FrTiVF<sub>6</sub> (Imma, No. 74) by HSE06 hybrid DFT -> theoretical least direct gap 1.76 eV, theoretical band gap with spin-orbit coupling 1.70 eV
Rb4AuBrCl2 (I4/mmm) by HSE06 hybrid DFT -> theoretical least direct gap 4.37 eV, theoretical band gap with spin-orbit coupling 4.12 eV, theoretical least direct gap with spin-orbit coupling 4.12 eV
TlI<sub>3</sub> (R-3m, No. 166) by r2SCAN with spin–orbit coupling -> r2SCAN gap with the coupling 0.74 eV
TiPd<sub>2</sub>Cu (Pmmn, No. 59) by r2SCAN meta-GGA -> interband ε2 (3 eV) 22, interband ε2 (5 eV) 7.1